Zn3STe2 [#21], Zn-site Al (next to 4 Te), 1 out of 12 by r2SCAN meta-GGA -> substitution energy 1.0 eV
scheelite-type BaMoO4 [I41/a], Ti substituting for Mo, 1 in 4 by DFT (PBEsol) -> substitution energy 2.6 eV
RbAgO2 [#47], O-site N, 1 out of 16 by HSE06 hybrid DFT -> substitution energy 3.7 eV
Zr4Co7Ge6 [#229], Ge-site Pb, 1 out of 12 by DFT (PBEsol) -> substitution energy 2.3 eV
CuInHfSe4 [#74], Cu-site Cd, 1 out of 4 by r2SCAN meta-GGA -> substitution energy -0.2 eV
EuI2 [P21/c], S substituting for I (4-fold site), 1 in 16 by DFT (PBEsol) -> substitution energy 0.0 eV
SrMg2Zn2Ge2 [R-3m], Sb substituting for Ge, 1 in 8 by DFT (PBEsol) -> substitution energy 0.2 eV
Cu3Au-type CrPt3, Cr-site In, 1 out of 8 by rVV10 (remark: doubtful: it includes the strain energy of another functional's geometry) -> substitution energy -0.3 eV
TiAu2 [I4/mmm], Mg substituting for Au, 1 in 18 by SevenNet-0 (machine-learned potential) -> substitution energy 0.2 eV
Sr2SnO4 (strontium orthostannate) [#138], Sr-site Y, 1 out of 8 by HSE06 hybrid DFT -> substitution energy 0.2 eV
Mg2ZnO3 [#164], Zn-site Al, 1 out of 4 by LAK (remark: doubtful: it includes the strain energy of another functional's geometry) -> substitution energy 0.1 eV
Zr2Ru12Si7 [P-6], Na substituting for Zr (18-fold site), 1 in 4 by HSE06 hybrid DFT (remark: doubtful: the cell isn't fully relaxed) -> substitution energy 3.5 eV